Ca3 O7 Sn2 (space group Cmc2_1, #36)
functional: first-order quasi-harmonic phonons in HSE06 (with r²SCAN's k-mesh correction)
HSE06 volume at 300 K including vibrational effects: 13.15 A^3/atom
fraction of the positive expansion contribution compensated by NTE modes (mode Grüneisen parameter γ_i < 0) at 300 K, calculated with HSE06: 0.00 %